Computed values

r2SCAN predicts that BaPbBO3Br (P3) (remark: doubtful) has an effective mass of electrons of 1.31 m_e. TASK predicts that gallium vanadate (GaVO4) (P2/c, no. 13) has an effective mass of electrons of 1.80 m_e. r2SCAN predicts that B7NSb6 (R3) has an effective mass of electrons of 0.34 m_e. PBEsol predicts that KORb (F-43m, no. 216) has an effective mass of electrons of 0.36 m_e. r2SCAN predicts that C4CuGaP4 (P-43m, no. 215) has an effective mass of electrons of 1.37 m_e. r2SCAN predicts that Ge9Si (R3m, no. 160) (remark: doubtful) has an effective mass of electrons of 0.05 m_e. LDA gives AsCaNaO4 (I-4, no. 82) an effective mass of electrons of 0.51 m_e. r2SCAN gives O2TeZn3 (Cmc21, no. 36) an effective mass of electrons of 0.15 m_e. LDA predicts that half-Heusler BiNiY (F-43m, no. 216) (at 4 GPa) (remark: doubtful: the gap is so narrow that the bands may be inverted) has an effective mass of electrons of 0.67 m_e. WC gives Ag2Br3Cs (Immm, no. 71) an effective mass of electrons of 0.27 m_e. r2SCAN gives Na4KI5 (Immm) an effective mass of electrons of 0.30 m_e. HISS gives HgNa2S4Si (I-42m, no. 121) an effective mass of electrons of 0.27 m_e. r²SCAN+rVV10 predicts that ILiMn2O6 (R3, no. 146) (remark: doubtful) has an effective mass of electrons of 2.84 m_e. PBEsol predicts that Br2Cl2Rb2Zn (I4/mmm, no. 139) has an effective mass of electrons of 0.46 m_e. LDA+U gives AgBeO4V (I-4, no. 82) (remark: doubtful) an effective mass of electrons of 2.12 m_e. optB88-vdW predicts that BePb4SSe4 (R3m, no. 160) has an effective mass of electrons of 0.69 m_e. PBEsol gives Ba4ZnCdAs4 (Cm) an effective mass of electrons of 0.13 m_e. PBEsol gives CuHgLiS4Si (I-4, no. 82) an effective mass of electrons of 0.21 m_e. r²SCAN+rVV10 gives diindium pentatelluride(I) (Cc, no. 9) an effective mass of electrons of 0.32 m_e. PBEsol predicts that SnGeSi2O8 (P2/m) has an effective mass of electrons of 0.30 m_e. r2SCAN gives Mg2O8P2Sr (R-3, no. 148) an effective mass of electrons of 0.44 m_e. SOGGA predicts that AlIn2N4Sc (C2/m, no. 12) has an effective mass of electrons of 0.18 m_e. r²SCAN-L predicts that BaHP (R3m, no. 160) has an effective mass of electrons of 0.46 m_e. mTASK predicts that Cs3LiMoO8W (P3m1, no. 156) (remark: doubtful) has an effective mass of electrons of 5.86 m_e. r2SCAN gives MgSSc2SeTe2 (P1, no. 1) an effective mass of electrons of 1.27 m_e. r2SCAN predicts that BaPbTe2 (R-3m) has an effective mass of electrons of 0.24 m_e. PBEsol predicts that KMgTlF4 (I4mm) has an effective mass of electrons of 0.59 m_e. r2SCAN predicts that Cd4SnGeO8 (C2/m) has an effective mass of electrons of 0.20 m_e. r2SCAN gives As2GaIn2P (I-4m2, no. 119) an effective mass of electrons of 0.04 m_e. r²SCAN+D3(BJ)-ATM+SOC predicts that AgBi2Sc3Se8 (R3m, no. 160) has an effective mass of electrons of 0.59 m_e. TASK gives CuGaHg2Te4 (I-42m, no. 121) an effective mass of electrons of 0.04 m_e. LDA gives BaLiNaO4Sn (I-4, no. 82) an effective mass of electrons of 0.40 m_e.